First-principles data

HSE06-D3(BJ)//r2SCAN+rVV10 predicts that the ligand transfer F* + CH3OH → OCH3* + HF, which hands OCH3 to a top Si atom (originally bonded to 3 O and 1 F) on α-cristobalite SiO2(101) with an F coverage of 4.9 nm⁻² (lateral cell area of 1.63 nm²) (remark: r2SCAN+rVV10 missed its lab check on barriers) has an activation barrier relative to the adsorbed state of 1.21 eV, a ΔETS (relative to the separated reactants) of 0.85 eV, a reverse barrier from the adsorbed products of 0.90 eV and an effective barrier including desorption, defined as the largest rise from any state to a later state of 1.21 eV.
r2SCAN+rVV10 predicts that the etch step (*Ge)(*GeF)2GeF + H2O(g) → (*Ge)(*GeF)2Ge(OH) + HF(g) (H2O replacing F) on Ge(110) surface with each topmost Ge atom bonded to one F atom (periodic slab with a lateral area of 1.36 nm²) (remark: this method missed its lab check on barriers) has an activation barrier relative to the adsorbed reactants of 0.38 eV, a ΔETS vs. isolated reactants of -0.25 eV, an energy barrier for the reverse reaction, starting from an intermediate of 0.15 eV and an overall reaction barrier, taken as the greatest climb from any state to a later one on the energy profile including desorption of 0.65 eV.